Calculated properties

compound	functional	remark	E_mix (ref. SrMnO3 and BaMnO3, both P63/mmc) [meV/atom]
4H-BaMn2O6Sr	SevenNet-l3i5 (machine-learned potential)	not the ground state; doubtful: the cell and its end members may not have kept one structure	17.14